formula & symmetry & functional & magnetic moment [μB per atom] \\
\hline
LaSc2O4 & Cmcm, orthorhombic & r2SCAN & 0.00 \\